Computed values

BaAsF in Cmcm, -1% biaxial strain in the (001) plane by r²SCAN (remark: doubtful) -> density of states within about 0.2 eV of the Fermi level 0.158 states/eV per atom
Mg₃Rh₃Ge in R3̄m by optB86b-vdW -> density of states within about 0.2 eV of the Fermi level 0.187 states/eV per atom
VRu2Zn in P4/mmm, at 8 GPa by HSE06 -> density of states within about 0.2 eV of the Fermi level 0.444 states/eV per atom, mean Fermi velocity 4.862 10⁵ m/s
L12 HfPt₃, under biaxial strain of -2.25% in the (001) plane by GW (G0W0 from PBEsol) -> density of states within about 0.2 eV of the Fermi level 0.058 states/eV per atom
Na₂ZrAs₂ in P3̄m1 by PBEsol+SOC -> density of states within about 0.2 eV of the Fermi level 0.144 states/eV per atom
NbPd₂Al in P4/mmm by WC -> density of states within about 0.2 eV of the Fermi level 0.598 states/eV per atom, mean Fermi velocity 4.690 10⁵ m/s
Hf₂VTiN₄ in Pmm2, in the Hf₂ZrTiN₄ lattice by HSE06 -> density of states within about 0.2 eV of the Fermi level 0.214 states/eV per atom, spin polarisation near the Fermi level -31.97 %, largest spin moment on one atom 2.088 μB
Si₄GePt₃ in R3 by rMS-RPBEl -> density of states within about 0.2 eV of the Fermi level 0.299 states/eV per atom
Al₅N₃P₂ in R3m by HSE06 -> density of states within about 0.2 eV of the Fermi level 0.023 states/eV per atom
HfSi₄C₃Ge₂ in Cm by r2SCAN+rVV10 -> density of states within about 0.2 eV of the Fermi level 0.167 states/eV per atom
VCo in P2₁/m by LDA -> density of states within about 0.2 eV of the Fermi level 0.978 states/eV per atom, mean Fermi velocity 2.819 10⁵ m/s
Pr₂Fe₃CuB₄ in C222 by GGA-PBEsol -> density of states within about 0.2 eV of the Fermi level 1.438 states/eV per atom, spin polarisation near the Fermi level 61.73 %, largest spin moment on one atom 1.791 μB, shear modulus (Hill average) 80.40 GPa, Young's modulus (Hill average) 196.2 GPa, Poisson's ratio (Hill average) 0.220
MoPtNi₂ in I4/mmm by HSE12s -> density of states within about 0.2 eV of the Fermi level 0.554 states/eV per atom, mean Fermi velocity 4.966 10⁵ m/s
NbPt in Amm2, -0.5% uniaxial strain along [001] by r²SCAN -> density of states within about 0.2 eV of the Fermi level 0.870 states/eV per atom
BaSr₂Mg in P4mm, in the BaSr₂Zn lattice by MS2 -> density of states within about 0.2 eV of the Fermi level 1.146 states/eV per atom, mean Fermi velocity 2.396 10⁵ m/s
Mo₃Ru₄Al in Cmmm, in the Ta₃Ru₄Al lattice by HSE12 -> density of states within about 0.2 eV of the Fermi level 0.675 states/eV per atom
SrAgAuGe₂ in I4̄m2 by r2SCAN+SOC -> density of states within about 0.2 eV of the Fermi level 0.298 states/eV per atom
FeHfF₆ in R3̄m by GGA-PBEsol (remark: doubtful: two programs disagree under PBEsol) -> density of states within about 0.2 eV of the Fermi level 0.815 states/eV per atom
Ta₂Mo₃N₅ in P6̄m2 by r2SCAN+D3(BJ)-ATM -> density of states within about 0.2 eV of the Fermi level 0.419 states/eV per atom
HfZrSe₃Te in P3m1, uniaxially strained by -0.75% along [11̄00] by r2SCAN+D3(BJ) -> density of states within about 0.2 eV of the Fermi level 0.154 states/eV per atom, energy relative to the unstrained cell 0.493 meV/atom, uniaxial stress, positive in tension -0.767 GPa
RbTaF₃ in Pm3̄m, under biaxial strain of -0.75% in the (001) plane by r2SCAN+SOC -> density of states within about 0.2 eV of the Fermi level 0.999 states/eV per atom, energy relative to the unstrained cell 0.723 meV/atom, mean in-plane stress, positive in tension -1.089 GPa
LuZrTi₂P₂ in I4mm, under biaxial strain of +0.75% in the (001) plane by GGA-PBEsol -> density of states within about 0.2 eV of the Fermi level 0.746 states/eV per atom, energy relative to the unstrained cell 1.704 meV/atom, mean in-plane stress, positive in tension 2.120 GPa
SrAgAl₆ in P4/mmm by AM05 -> density of states within about 0.2 eV of the Fermi level 0.289 states/eV per atom
Ga₂AlAsP₄ in Amm2 by LDA -> density of states within about 0.2 eV of the Fermi level 0.204 states/eV per atom
IrSnSe₄ in C2/m, (100) plane strained biaxially by +1.6%, remaining dimensions unchanged by optB86b-vdW -> density of states within about 0.2 eV of the Fermi level 0.673 states/eV per atom
BaMgPt₂In in I4̄m2, in the BaMgPt₂Al lattice by LDA -> density of states within about 0.2 eV of the Fermi level 0.448 states/eV per atom
CoAl₂ in Fm3̄m by vdW-DF-C09 -> density of states within about 0.2 eV of the Fermi level 0.627 states/eV per atom, mean Fermi velocity 5.656 10⁵ m/s, shear modulus (Hill average) 51.23 GPa, Young's modulus (Hill average) 134.8 GPa, elastic constant C11 201.6 GPa, elastic constant C12 82.11 GPa
HgPbS in P3m1, on the lattice of HgSnS by WC -> density of states within about 0.2 eV of the Fermi level 0.172 states/eV per atom, mean Fermi velocity 6.798 10⁵ m/s
Zr₃SeTe₅ in P3m1 by LDA -> density of states within about 0.2 eV of the Fermi level 0.293 states/eV per atom
Hf₂Ge in I4/mcm by r2SCAN+SOC -> density of states within about 0.2 eV of the Fermi level 0.368 states/eV per atom
YCu4Zn2 in I4/mmm by r2SCAN+SOC -> density of states within about 0.2 eV of the Fermi level 0.449 states/eV per atom
TaV₂S₅Se in P3m1 by HSE06+D3(BJ) (remark: doubtful: the cells may be in different spin or electronic states, so their differences needn't come from the stated change) -> density of states within about 0.2 eV of the Fermi level 0.129 states/eV per atom